Calculated properties

- perovskite SrBiO₃: r²SCAN-L average electron effective mass 0.40 m_e